Simulation summary

- orthorhombic zirconia (space group #62), external pressure of 1.5 GPa: GGA-PBEsol largest O–ligand distance in the first coordination shell 2.119 Å, volume strain ε<sub>V</sub> -1.220 %
- Na3Mn2BiO6 (space group C2), +0.75% biaxial strain in the (001) plane: r²SCAN largest O–ligand distance in the first coordination shell 2.006 Å, relative change in the (001) interplanar spacing -0.417 %
- triclinic CH<sub>3</sub>N<sub>3</sub>O<sub>2</sub>S (space group #2), external pressure of 0.5 GPa: r2SCAN+D3(BJ) largest O–ligand distance in the first coordination shell 1.438 Å, volume strain ε<sub>V</sub> -3.432 %
- KOsOCl4 (space group C2/m), -1.6% uniaxial strain along [010]: r2SCAN+D3(BJ) largest O–ligand distance in the first coordination shell 1.823 Å, ⟨ε<sub>⊥</sub>⟩ 0.502 %
- orthorhombic PdO<sub>2</sub>F (space group #20), +1.5% isotropic strain within the (010) plane: r²SCAN largest O–ligand distance in the first coordination shell 1.314 Å, relative change in the (010) interplanar spacing -0.623 %
- triclinic AgV<sub>2</sub>O<sub>6</sub> (space group #2), external pressure of 4 GPa: GGA-PBEsol largest O–ligand distance in the first coordination shell 2.034 Å, volume strain ε<sub>V</sub> -17.13 %
- orthorhombic GeSiO<sub>4</sub> (space group #20), +1.5% isotropic strain within the (010) plane: GGA-PBEsol largest O–ligand distance in the first coordination shell 1.743 Å, relative change in the (010) interplanar spacing -0.405 %
- orthorhombic PtNO<sub>2</sub>F<sub>6</sub> (space group #65), external pressure of 2 GPa: r2SCAN+D3(BJ) largest O–ligand distance in the first coordination shell 1.130 Å, volume strain ε<sub>V</sub> -5.749 %
- layered perovskite Ti<sub>2</sub>Ca<sub>3</sub>O<sub>7</sub>, -0.75% isotropic strain within the (001) plane: r²SCAN largest O–ligand distance in the first coordination shell 2.007 Å, relative change in the (001) interplanar spacing 0.714 %
- orthorhombic Ga<sub>4</sub>BaO<sub>7</sub> (space group #31), -0.5% isotropic strain within the (001) plane: HSE largest O–ligand distance in the first coordination shell 1.891 Å
- orthorhombic Y<sub>2</sub>LaO<sub>4</sub> (space group #63), -0.75% isotropic strain within the (001) plane: r²SCAN largest O–ligand distance in the first coordination shell 2.566 Å, relative change in the (001) interplanar spacing 0.666 %
- Ag2Mo2O7 (space group P-1), +1% biaxial strain in the (100) plane: HSE largest O–ligand distance in the first coordination shell 2.043 Å, relative change in the (100) interplanar spacing -1.298 %